- Pb5 Sn1 Te6 [No. 10], neutral Pb antisite on the Te site (site 4 of 4), 24-atom cell, μi = μi(pure element): vdW-DF-C09 (remark: doubtful: it includes the strain energy of another functional's geometry) energy of formation 2.2 eV
- LuFe2 [P63/mmc], neutral H interstitial, 36-atom cell, Fe-rich: DFT-PBEsol energy of formation -0.3 eV
- As1 Pd1 Y1 [No. 129], neutral N at an interstitial site, 24-atom cell, μi = μi(pure element): DFT-HSE06 (remark: doubtful: it includes the strain energy of another functional's geometry) energy of formation 1.2 eV
- Co1 S6 Ti3 [No. 148], neutral Ti vacancy defect (site 1 of 2), 30-atom cell, μi = μi(pure element): DFT (LDA) (remark: doubtful: it includes the strain energy of another functional's geometry) energy of formation 5.3 eV
- S8 Ta1 Zr3 [No. 166], neutral C at an interstitial site, 24-atom cell, μi = μi(pure element): TM (remark: doubtful: it includes the strain energy of another functional's geometry) energy of formation 2.2 eV
- Al5 As2 In2 P5 [No. 160], neutral Al vacancy defect (site 5 of 5), 42-atom cell, μi = μi(pure element): DFT-PBEsol (remark: doubtful: it relaxed to a cell whose proportions differ from the given one's by over 8%) energy of formation 4.9 eV
- Hf2 Pt3 S7 Se3, neutral Se vacancy defect (site 1 of 3) in a sheet, 30-atom cell, μi = μi(pure element): DFT-r2SCAN (remark: doubtful: it includes the strain energy of another functional's geometry) energy of formation 2.9 eV
- Mn1 O6 Sr1 Te1 [No. 149], neutral Kr at an interstitial site, 27-atom cell, μi = μi(pure element): r2SCAN+rVV10 energy of formation 4.6 eV
- Ni3 Ta4 [No. 65], neutral Ta vacancy defect (14-fold site), 28-atom supercell, Ni-rich conditions: DFT-r2SCAN energy of formation 1.8 eV
- C1 N5 Nb4 Ta2 [No. 187], neutral C vacancy defect, 48-atom cell, μi = μi(pure element): DFT-HSE06 (remark: doubtful: it includes the strain energy of another functional's geometry) energy of formation 2.0 eV
- C1 Se3 Ta3, neutral C vacancy defect in a sheet, 28-atom cell, μi = μi(pure element): DFT-r2SCAN energy of formation 2.3 eV
- Co2 In3 Zr3 [No. 157], neutral N at an interstitial site, 24-atom cell, μi = μi(pure element): DFT-PBEsol energy of formation -1.7 eV
- Ba1 Se1 Te1 [No. 44], neutral Se vacancy defect (next to 2 Te), 36-atom cell, μi = μi(pure element): DFT-HSE06 (remark: doubtful: it includes the strain energy of another functional's geometry) energy of formation 0.9 eV
- ordered BaAg2Sn1.5Ge0.5 [No. 115], neutral Ag antisite on the Sn site (4-fold site), 30-atom cell, μi = μi(pure element): DFT-r2SCAN (remark: doubtful: it includes the strain energy of another functional's geometry) energy of formation 0.5 eV
- Cu2 Yb1 [No. 194], neutral Cu vacancy defect (site 1 of 2), 36-atom supercell, Yb-rich conditions: PET-OMat-S (machine-learned potential) energy of formation 1.1 eV
- calcium tungstate [No. 13], neutral Ar at an interstitial site, 24-atom cell, μi = μi(pure element): DFT-PBEsol energy of formation 4.9 eV